When ordered In0.5Ga0.5Sb in R-3m is calculated with DFT (PBE), the mean atomic volume is 26 A^3/atom.

We ran SevenNet-l3i5 (machine-learned potential) on AlNbO2 in R-3m and found that its softest optical mode frequency at q = 0 (negative if unstable) is -310.6 1/cm.

We ran DFT (PBE) on sulfur in P3_121 (remark: doubtful) and found that its effective mass of electrons is 1.68 m₀.

When MgB2H8 in P-3m1 is calculated with PET-OMat-S (machine-learned potential) (remark: doubtful: it includes the strain energy of another functional's geometry), the formation energy from the elements is -0.1 eV/atom.